Calculated properties

[SevenNet-l3i5 (machine-learned potential)] tetragonal CoNi2Ga (space group P4/mmm), ε_biax = -1% in the (001) plane: energy relative to the unstrained cell = 1.354 meV/atom, mean in-plane stress, positive in tension = -1.949 GPa